| crystal | space group | method | result |
|---|---|---|---|
| triclinic C₄H₈Br₄STe | P1̄ | r2SCAN+rVV10 | stiffness matrix element C24 -0.6 GPa; stiffness matrix element C25 -1.0 GPa; stiffness matrix element C26 2.1 GPa; stiffness matrix element C34 3.3 GPa; stiffness matrix element C35 -0.9 GPa; stiffness matrix element C36 0.4 GPa |
| monoclinic Rh₂Ni₅Cr₂ | C2/m | r²SCAN | stiffness matrix element C11 278 GPa; stiffness matrix element C12 159 GPa; stiffness matrix element C13 158 GPa; stiffness matrix element C22 277 GPa; stiffness matrix element C23 155 GPa; stiffness matrix element C33 291 GPa |
| Sc8PtCu2 | C2/m | r²SCAN | stiffness matrix element C44 52.4 GPa; stiffness matrix element C55 19.1 GPa; stiffness matrix element C66 52.9 GPa; stiffness matrix element C15 -6.3 GPa; stiffness matrix element C25 -1.3 GPa; stiffness matrix element C35 -5.7 GPa |
| monoclinic Bi₂SnY₆Te₃ | C2/m | r2SCAN+rVV10 | stiffness matrix element C46 -9.5 GPa |